Calculated properties

| crystal | case | theory | E_vac − E_CBM [eV] |
|---|---|---|---|
| SiO₂ | (0001) thin film, roughly 7 Å in thickness, outermost O sites occupied by Se | LAK | 3.9 |